First-principles data

At the LDA level, gamma-CuTi-type TiAg shows an electronic density of states near the Fermi level (within about 0.2 eV) of 0.513 states/eV per atom and an average Fermi velocity of 3.705 10⁵ m/s. According to PBEsol, ZrCuIn intermetallic (F-43m) has a bulk elastic modulus of 111 GPa. At the PET-OMAD-S+D3(BJ) (machine-learned potential) level, bismuth thallium selenide (BiTlSe$_{3}$) (R3m) (cell parameters taken from BiInSe$_{3}$) shows a wavenumber of the lowest-lying optical phonon at the Brillouin zone centre (negative if imaginary) of 42.12 1/cm. At the N12 level, CrNi$_{2}$Ag intermetallic (P4/mmm) (external pressure of 10 GPa) shows a calculated E$_{g}$ of 0.00 eV. According to PET-MAD-S 1.6+D3(BJ) (machine-learned potential), Cs2H2FCl3 (Fmm2) has a cell volume per atom of 27.1 A^3/atom. According to G0W0+BSE, cesium indium tungsten oxide (CsInW$_{2}$O$_{8}$) (P-3m1) has a binding energy E$_{bind}$ of the lowest momentum-direct exciton of 2.427 eV, a lowest optically allowed excitonic transition energy of 5.132 eV and an index of refraction n at a wavelength of 589 nm accounting for electron-hole attraction of 1.728. At the HSE06 level, RhNiZn$_{2}$ intermetallic (P4/mmm) (remark: without LO-TO splitting) shows a highest optical phonon frequency at Γ of 268 1/cm. According to PBEsol, BeZnSi$_{2}$P$_{4}$ (I-4) has a cell volume per atom of 17.6 A^3/atom. According to r2SCAN, Hg$_{3}$S$_{2}$Se (R3m) has a wavenumber of the lowest-lying optical phonon at the Brillouin zone centre (negative if imaginary) of 14.77 1/cm. At the LDA level, lithium ruthenium bismuth oxide (LiRuBi$_{2}$O$_{6}$) (R3) (remark: not the ground state; doubtful) shows a cell volume per atom of 11.8 A^3/atom. At the AM05 level, C54-titanium disilicide ((001) in-plane biaxial strain of -1.2%) shows an electronic density of states near the Fermi level (within about 0.2 eV) of 0.364 states/eV per atom, an E$_{strained}$ − E$_{unstrained}$ of 4.674 meV atom⁻¹ and a mean in-plane stress σ$_{∥}$ (positive = tensile) of -4.758 GPa. According to PBEsol, Ga$_{2}$InAsSb$_{2}$ (Imm2) (+3% [001] uniaxial strain) has an E$_{strained}$ − E$_{unstrained}$ of 4.437 meV atom⁻¹ and an axial stress under uniaxial loading (tensile positive) of 1.713 GPa.